crystal & symmetry & system & expt. & functional & remark & result \\
\hline
HgP2 & P-3m1 & - & - & LDA & doubtful: it relaxed to a cell whose proportions differ from the given one's by over 8% & atomic volume 20.2 Å3/atom \\
L12 Fe$_3$Pt & - & -2.4% biaxial strain parallel to (110) & unstrained Fe3Pt (Cu3Au type, Pm-3m): saturation moment per atom = 2.24 μB (0 K, ordered state) & r2SCAN+rVV10 & - & magnetization M 2.31 μ_B/atom \\
SiGe & P4322 & +2.4% uniaxial strain along [001] & - & PBEsol on HSE06 bands with spin–orbit coupling & doubtful & isotropic average of the electron mobility at T = 300 K 843.8 cm2/V·s; longitudinal electron mobility (parallel to stress, 300 K) 1285 cm2/V·s; average electron mobility perpendicular to the stress at 300 K 623.4 cm2/V·s; orientation-averaged mobility of holes at 300 K 2373 cm2/V·s; longitudinal hole mobility μ$_h$ (along the stress, T = 300 K) 1903 cm2/V·s; μ$_p$ (⊥ stress, avg., 300 K) 2608 cm2/V·s \\
ordered Ga$_{0.2}$Al$_{0.8}$As & #160 & - & - & AM05 & doubtful: it includes the strain energy of another functional's geometry & enthalpy of formation -0.38 eV/atom \\
LiO$_8$ & #8 & strained +4.5% in shear between [010] and [100] & - & PBEsol & doubtful: the cells may differ in a second way, such as a distortion that only some of them made, so their differences needn't come from the stated change; without LO-TO splitting & highest Γ-point phonon frequency 1509 cm^-1 \\
AgGaSe$_2$ & #166 & - & AgGaSe2 (chalcopyrite, I-42d): density = 5.84 g/cm³ (X-ray) & HSE06 & - & density 5.773 g/cm^3; average distance from each atom to its closest neighbor 2.506 angstrom; a-axis lattice constant 3.805 angstrom; lattice parameter c 23.09 angstrom; average of the 6 shortest interatomic distances from the Ga site 2.589 angstrom \\
Ga2AlNSb2 & P3m1 & - & - & r2SCAN & - & density of electronic states g(E) within roughly 0.2 eV on either side of the Fermi level 0.177 states/eV per atom \\
SnHfSi2O8 & Cmmm & - & - & PET-OMAD-S (machine-learned potential) & without LO-TO splitting & highest Γ-point phonon frequency 846 cm^-1 \\
Hg4SeTe3 & Amm2 & - & - & AM05 & doubtful: it includes the strain energy of another functional's geometry & enthalpy of formation -0.19 eV/atom \\
HfMo$_2$SiC$_4$ & #156 & - & - & SevenNet-l3i5 (machine-learned potential) & doubtful: it relaxed to a cell whose proportions differ from the given one's by over 8% & bulk modulus K 188 GPa \\
Ta$_2$MoAlN$_2$ & #129 & - & - & PET-MAD-S 1.6 (machine-learned potential) & - & lowest zone-centre optic mode frequency (negative when imaginary) 60.74 cm^-1 \\
Y2SiS & P4/mmm & - & - & LDA & - & enthalpy of formation -1.56 eV/atom \\
SbTaO4 & I41/a & - & - & HISS & - & effective mass of electrons 0.82 m0 \\
SrO$_4$Cl$_2$ & #68 & - & - & HSE06+D3 & - & lowest zone-centre optic mode frequency (negative when imaginary) 98.85 cm^-1 \\
KNbS$_3$ & #38 & - & - & SevenNet-0 (machine-learned potential) & doubtful: it relaxed to a cell whose proportions differ from the given one's by over 8%; without LO-TO splitting & highest Γ-point phonon frequency 484 cm^-1 \\
RhCu$_2$Ga & #123 & +1% uniaxial strain parallel to [110] & - & r2SCAN & - & density of electronic states g(E) within roughly 0.2 eV on either side of the Fermi level 0.218 states/eV per atom; average band velocity magnitude at E$_F$ 6.932 10⁵ m/s; strain energy E$_s$ 1.001 meV per atom; longitudinal stress in uniaxial tension (+) or compression (−) 2.443 GPa \\